First-principles data

According to AFQMC on cohesion (with the RPA's size correction), MgGaAlS4 (I-4) has a cohesive energy by AFQMC of 4.167 eV per atom and a share of the cohesive energy that comes from correlation of 33 %. According to r2SCAN, a (100)-oriented surface of Au$_3$BaSb (P4/nmm) has a surface energy of 0.45 J/m². According to HSE06, LiGdCl4 (I41/a) has a computed least direct gap of 5.82 eV. At the r2SCAN level, a (116)-oriented surface of Al$_5$Mn$_3$ (I4/mmm) shows a surface energy of 1.49 J/m². According to r2SCAN+rVV10, under hydrostatic pressure, As$_3$In$_5$S$_3$ (Cm) has a bulk modulus under hydrostatic pressure of 39 GPa. According to r2SCAN, AuO$_6$Sc$_3$ (P$\bar{1}$) has a bulk modulus of 181 GPa. At the r2SCAN level, a (110)-oriented surface of AlW$_2$ (P4$_2$/mnm) shows a surface energy of 2.69 J/m². At the HSE06 level, BaNa$_2$S$_4$Si (I$\bar{4}$2m) shows a computed band gap of 3.97 eV.